Simulation summary

(100) RuNiGeSi surface [P2₁], 9.4 Å film | DFT (r2SCAN) | computed band gap 0.00 eV
Rb3Bi [P63/mmc], (0001) surface, 17.4 Å film | revPBE+D3(BJ) (remark: doubtful: the gap is so narrow that the bands may be crossed or inverted) | computed band gap 0.08 eV